Computed values

When orthorhombic GaInAlN<sub>3</sub> in Imm2 is calculated with PET-OMat-S (machine-learned potential), the lowest zone-center optical phonon frequency (negative if imaginary) is -149.4 cm-1.